Cs3TlF6 (I4/mmm); r²SCAN; onset of strong absorption (10 per μm) 5.321 eV; reflectance at 589 nm 4.688 %; refractive index at 589 nm 1.553; extinction coefficient at 589 nm 0.000; refractive index at 193 nm 1.520; extinction coefficient at 193 nm 0.127
RbNiO6I (P312), at 4.5 GPa; GGA-PBEsol; onset of strong absorption (10 per μm) 1.618 eV; reflectance at 589 nm 20.77 %; refractive index at 589 nm 2.411; extinction coefficient at 589 nm 0.733; refractive index at 193 nm 1.110; extinction coefficient at 193 nm 0.306
orthorhombic AgSnTlS3 (#63), (001) biaxial strain, ε_∥ = +1.6%, ε_⊥ = 0; r²SCAN; onset of strong absorption (10 per μm) 1.792 eV; reflectance at 589 nm 34.74 %; refractive index at 589 nm 3.788; refractive index at 193 nm 1.424; extinction coefficient at 193 nm 1.558
Ni2In-type strontium difluoride, at p = 6 GPa; B3LYP; onset of strong absorption (10 per μm) 9.895 eV; reflectance at 589 nm 4.461 %; refractive index at 589 nm 1.536; extinction coefficient at 589 nm 0.000; refractive index at 193 nm 1.614; extinction coefficient at 193 nm 0.000 [observed: SrF2 (Fm-3m) at ambient pressure: refractive index = 1.438 (at 538 nm)]
monoclinic In3GaAl2Sb5P (#8); r²SCAN; onset of strong absorption (10 per μm) 1.727 eV; reflectance at 589 nm 41.59 %; refractive index at 589 nm 4.330; extinction coefficient at 589 nm 1.114; refractive index at 193 nm 0.855; extinction coefficient at 193 nm 2.260
orthorhombic Pb3GeS2Se2 (#65); TASK; onset of strong absorption (10 per μm) 1.935 eV; reflectance at 589 nm 43.41 %; refractive index at 589 nm 4.742; extinction coefficient at 589 nm 0.742; refractive index at 193 nm 0.791; extinction coefficient at 193 nm 1.913
monoclinic tristrontium tungstate (Sr3WO6) (#12); CAM-B3LYP; onset of strong absorption (10 per μm) 8.048 eV; reflectance at 589 nm 8.242 %; refractive index at 589 nm 1.805; extinction coefficient at 589 nm 0.000; refractive index at 193 nm 2.047; extinction coefficient at 193 nm 0.000
orthorhombic Zn2Cd2SSe2Te (#38); HSE; onset of strong absorption (10 per μm) 3.412 eV; reflectance at 589 nm 19.18 %; refractive index at 589 nm 2.549; extinction coefficient at 589 nm 0.145; refractive index at 193 nm 2.446; extinction coefficient at 193 nm 2.079
rhombohedral Sc6TeO12 (#148), at p = 8 GPa; TM; onset of strong absorption (10 per μm) 4.965 eV; reflectance at 589 nm 14.24 %; refractive index at 589 nm 2.212; extinction coefficient at 589 nm 0.000; refractive index at 193 nm 2.820; extinction coefficient at 193 nm 1.138
cubic cadmium(II) selenide (CdSe) (#217); GW (G0W0 from HSE06); onset of strong absorption (10 per μm) 3.218 eV; reflectance at 589 nm 16.04 %; refractive index at 589 nm 2.336; extinction coefficient at 589 nm 0.000; refractive index at 193 nm 2.372; extinction coefficient at 193 nm 1.575 [observed: CdSe (P63mc): refractive index = 2.4 (at 4300 nm)]
monoclinic Cu2CdSiSe2Te2 (#5), lattice fixed to that of Cu2CdSiS2Te2; HSE; onset of strong absorption (10 per μm) 2.588 eV; reflectance at 589 nm 28.74 %; refractive index at 589 nm 3.302; extinction coefficient at 589 nm 0.164; refractive index at 193 nm 2.178; extinction coefficient at 193 nm 2.004
orthorhombic Ca3PSb (#59), lattice fixed to that of Sr3PSb; TASK; onset of strong absorption (10 per μm) 2.600 eV; reflectance at 589 nm 24.21 %; refractive index at 589 nm 2.937; extinction coefficient at 589 nm 0.032; refractive index at 193 nm 1.321; extinction coefficient at 193 nm 1.712
chalcopyrite silver aluminum diselenide, +1% strain applied along the [001] axis; HSE03; onset of strong absorption (10 per μm) 3.574 eV; reflectance at 589 nm 20.61 %; refractive index at 589 nm 2.663; extinction coefficient at 589 nm 0.012; refractive index at 193 nm 2.375; extinction coefficient at 193 nm 1.470 [observed: unstrained AgAlSe2 (chalcopyrite, I-42d): refractive index = 2.47]
tetragonal AgCuSO4 (#82); GGA-PBEsol; onset of strong absorption (10 per μm) 3.372 eV; reflectance at 589 nm 12.97 %; refractive index at 589 nm 2.112; extinction coefficient at 589 nm 0.151; refractive index at 193 nm 2.183; extinction coefficient at 193 nm 0.824
HfSn2PtS8 (P3m1); r²SCAN; onset of strong absorption (10 per μm) 2.030 eV; reflectance at 589 nm 34.25 %; refractive index at 589 nm 3.716; extinction coefficient at 589 nm 0.606; refractive index at 193 nm 2.408; extinction coefficient at 193 nm 1.698
Mg4SSe2Te (Aem2); mBJ; onset of strong absorption (10 per μm) 4.805 eV; reflectance at 589 nm 12.88 %; refractive index at 589 nm 2.119; extinction coefficient at 589 nm 0.000; refractive index at 193 nm 2.487; extinction coefficient at 193 nm 1.763
orthorhombic Y3GaO6 (#36), at p = 2.5 GPa; r²SCAN; onset of strong absorption (10 per μm) 5.407 eV; reflectance at 589 nm 11.07 %; refractive index at 589 nm 1.998; extinction coefficient at 589 nm 0.000; refractive index at 193 nm 2.516; extinction coefficient at 193 nm 0.548
tetragonal Tl2ZnF4 (#139), (001) biaxial strain, ε_∥ = +2%, ε_⊥ = 0; GGA-PBEsol; onset of strong absorption (10 per μm) 3.888 eV; reflectance at 589 nm 11.65 %; refractive index at 589 nm 2.036; extinction coefficient at 589 nm 0.000; refractive index at 193 nm 1.880; extinction coefficient at 193 nm 1.103
rhombohedral Al8As7Sb (#146); r²SCAN; onset of strong absorption (10 per μm) 2.096 eV; reflectance at 589 nm 39.83 %; refractive index at 589 nm 4.366; extinction coefficient at 589 nm 0.481; refractive index at 193 nm 1.424; extinction coefficient at 193 nm 2.693
rhombohedral Ca6W2N6O (#148), at p = 9 GPa; GGA-PBEsol; onset of strong absorption (10 per μm) 1.534 eV; reflectance at 589 nm 25.83 %; refractive index at 589 nm 2.658; extinction coefficient at 589 nm 0.976; refractive index at 193 nm 1.902; extinction coefficient at 193 nm 1.417
orthorhombic K2SI3Br3 (#42); mTASK; onset of strong absorption (10 per μm) 2.008 eV; reflectance at 589 nm 32.92 %; refractive index at 589 nm 3.513; extinction coefficient at 589 nm 0.762; refractive index at 193 nm 1.272; extinction coefficient at 193 nm 0.000
orthorhombic Mg2Cd2ZnSe5 (#44); HSE; onset of strong absorption (10 per μm) 3.660 eV; reflectance at 589 nm 17.49 %; refractive index at 589 nm 2.437; extinction coefficient at 589 nm 0.000; refractive index at 193 nm 2.420; extinction coefficient at 193 nm 1.768
rhombohedral InSbSeTe2 (#160), at p = 2 GPa; r2SCAN+D3(BJ); onset of strong absorption (10 per μm) 1.283 eV; reflectance at 589 nm 49.28 %; refractive index at 589 nm 4.196; extinction coefficient at 589 nm 2.468; refractive index at 193 nm 1.209; extinction coefficient at 193 nm 1.675
monoclinic BaSrSb2O6 (#8); GGA-PBEsol; onset of strong absorption (10 per μm) 1.773 eV; reflectance at 589 nm 36.34 %; extinction coefficient at 589 nm 1.829; refractive index at 193 nm 2.255; extinction coefficient at 193 nm 1.085
monoclinic AuBi2S3F (#11); r²SCAN; onset of strong absorption (10 per μm) 1.190 eV; reflectance at 589 nm 41.51 %; refractive index at 589 nm 3.523; refractive index at 193 nm 1.385; extinction coefficient at 193 nm 1.941
trigonal Cd2HgSe2Te (#156); HSEsol; onset of strong absorption (10 per μm) 2.143 eV; reflectance at 589 nm 26.45 %; refractive index at 589 nm 3.046; extinction coefficient at 589 nm 0.440; refractive index at 193 nm 1.768; extinction coefficient at 193 nm 1.716
hexagonal strontium nickelate (#194), at p = 6 GPa; r²SCAN; onset of strong absorption (10 per μm) 2.151 eV; reflectance at 589 nm 35.51 %; refractive index at 589 nm 3.921; extinction coefficient at 589 nm 0.323; refractive index at 193 nm 1.498; extinction coefficient at 193 nm 0.862
trigonal ScGeIO6 (#149), lattice fixed to that of ScPbIO6; GGA-PBEsol (remark: doubtful: two programs disagree under PBEsol); onset of strong absorption (10 per μm) 2.118 eV; extinction coefficient at 589 nm 0.463; refractive index at 193 nm 2.120
monoclinic Ca2Si3O8 (#12), (001) biaxial strain, ε_∥ = +1%, ε_⊥ = 0; GGA-PBEsol; onset of strong absorption (10 per μm) 6.090 eV; reflectance at 589 nm 9.164 %; refractive index at 589 nm 1.868; extinction coefficient at 589 nm 0.000; refractive index at 193 nm 2.225; extinction coefficient at 193 nm 0.190
orthorhombic InGa4AlAs6 (#25); HSE; onset of strong absorption (10 per μm) 2.551 eV; reflectance at 589 nm 31.73 %; refractive index at 589 nm 3.567; extinction coefficient at 589 nm 0.209; refractive index at 193 nm 1.822; extinction coefficient at 193 nm 2.592
monoclinic Cu2AlBS4 (#5); DSH; onset of strong absorption (10 per μm) 4.472 eV; reflectance at 589 nm 18.59 %; refractive index at 589 nm 2.516; extinction coefficient at 589 nm 0.000; refractive index at 193 nm 2.501; extinction coefficient at 193 nm 1.431
trigonal RbLiGeF6 (#149), (11-20) biaxial strain, ε_∥ = +3%, ε_⊥ = 0; HSE; onset of strong absorption (10 per μm) 9.374 eV; reflectance at 589 nm 1.930 %; refractive index at 589 nm 1.323; extinction coefficient at 589 nm 0.000; refractive index at 193 nm 1.375; extinction coefficient at 193 nm 0.000